MgLi₂I₄ (space group Cmmm) was studied in r2SCAN meta-GGA, where its atomic volume equals 30.8 Å3/atom. Within r2SCAN meta-GGA, K4InBrCl4 (space group Cm) (+2.4% biaxial strain in the (001) plane, other dimensions held) (remark: doubtful) is found to have an electron band mass of 0.70 m_0. Within GGA-PBEsol, InPt₂Y₂ (space group Immm) is found to have an atomic volume of 21.4 Å3/atom. Ta2TiSi3C6 (space group P3m1) was studied in DFT-LDA, where its average DOS within approximately ±0.4 eV of the Fermi level equals 0.316 states/eV per atom. Within PET-OMAD-S (machine-learned potential), In8P7Sb (space group P-4m2) is found to have a formation energy per atom of -0.17 eV per atom. Sn2HgZnS4 (space group Cm) was studied in DFT-LDA, where its reciprocal of the direction-averaged inverse hole effective mass equals 0.664 m_0. Within DD-RSH-CAM, CuAg₂FrTe₂ (space group C2/m) (lattice fixed to that of FrAg₂CuSe₂) is found to have a calculated energy gap of 3.07 eV. Within GGA-PBEsol, Cd₅MgSe₃Te₃ (space group Pm) is found to have a formation energy per atom of -0.55 eV per atom. InCoMn (space group I4mm) was studied in DFT-LDA, where its formation energy per atom equals 0.20 eV per atom. Sn₂La₂O₇ (space group Fd3̄m) (uniaxially strained by +3% along [110], zero transverse strain) was studied in HSE06 hybrid DFT, where its calculated energy gap equals 4.14 eV. As measured, unstrained Sn2La2O7 (pyrochlore, Fd-3m) has a band gap of 4.5 eV. Within r2SCAN meta-GGA, Fe₄Sr₂GeP₃ (space group Amm2) is found to have a cell length a of 5.478 Å, a unit-cell parameter b of 5.479 Å, a c lattice constant of 11.07 Å, a theoretical density of 5.639 g/cc, a mean nearest-neighbor separation of 2.388 Å and a smallest first-neighbour distance of germanium of 2.311 Å. Within GGA-PBEsol, Sn₅STe₄ (space group Imm2) (under an applied pressure of 6 GPa) is found to have an atomic volume of 26.9 Å3/atom. Zn₂Ag₅Mg (space group I4/mmm) was studied in LDA (VWN) (remark: doubtful: the k-mesh, or the interpolation on it, may be too coarse), where its average DOS within approximately ±0.2 eV of the Fermi level equals 0.304 states/eV per atom. Within DFT-LDA, MnPtHf (space group I4mm) is found to have a net magnetization of 0.00 μ_B/atom. Within optB88-vdW, V₂WTaGeSi (space group Pm) is found to have an average DOS within approximately ±0.4 eV of the Fermi level of 0.594 states/eV per atom. Within r2SCAN meta-GGA, Mn₂LaSr₂O₇ (space group I4mm) (magnetic ordering: ferromagnetic) is found to have a net magnetization of 0.58 μ_B/atom. VTl₃O₄ (space group Imm2) was studied in r2SCAN meta-GGA, where its calculated energy gap equals 2.77 eV. Al₂NiRu (space group P4/mmm) was studied in MACE-MPA-0 (machine-learned potential), where its formation energy per atom equals -0.70 eV per atom. YPtAlGe (space group Cmcm) (-4.5% biaxial strain in the (001) plane) was studied in PET-OMAD-S (machine-learned potential), where its atomic volume equals 18.2 Å3/atom. Within rev-vdW-DF2, SrCsCO₃F (space group P6̄m2) (-3% biaxial strain parallel to (112̄0), zero out-of-plane strain) is found to have a calculated direct gap E_g,dir of 4.209 eV. Within RPA@r²SCAN, OsFe₂B₃ (space group R32) is found to have a formation energy per atom of -0.08 eV per atom. Ca₂BaNP (space group P4/mmm) (under an applied pressure of 6 GPa) was studied in TPSS, where its atomic volume equals 22.6 Å3/atom. HgAuSc (space group P4/mmm) (lattice fixed to that of ScAuAg) was studied in TM, where its average DOS within approximately ±0.2 eV of the Fermi level equals 0.451 states/eV per atom. AgAuTi₂ (space group I4/mmm) was studied in EAM (force field) (remark: without LO-TO splitting), where its maximum zone-center phonon frequency (no LO-TO splitting) equals 235 cm⁻¹. Within HSE06 hybrid DFT, Cs2RbKCd4Sb4 (space group C2/m) (at 2 GPa) is found to have a calculated direct gap E_g,dir of 0.941 eV. C₆H₅BrN₂ (space group P1̄) was studied in DFT-LDA, where its formation energy per atom equals -0.13 eV per atom. Within SCAN0, cinnabar (HgS) (space group P3221) is found to have a calculated energy gap of 3.39 eV. Experimentally, it has a band gap of 2.0 eV (hexagonal, 300 K). VNbRb₂S₄ (space group P6̄m2) was studied in HSE06 hybrid DFT, where its calculated energy gap equals 0.30 eV. AgCr₃Se₈ (space group C2/m) was studied in DFT-LDA, where its net magnetization equals 0.28 μ_B/atom. AlAuLa (space group C2/m) was studied in GGA-PBEsol, where its min. optical phonon freq. at Γ (imag. as negative) equals 48.68 cm⁻¹. Xe (space group Im3̄m) (under an applied pressure of 1.5 GPa) was studied in PET-OMAD-S+D3(BJ) (machine-learned potential), where its atomic volume equals 44.7 Å3/atom. Within HSEsol, omega-Ti (applied [112̄0]–[11̄00] shear of +2.4%) is found to have an average DOS within approximately ±0.2 eV of the Fermi level of 0.483 states/eV per atom, an average Fermi velocity of 2.439 10⁵ m/s, a strain energy of 1.922 meV atom⁻¹ and a shear stress of 1.656 GPa.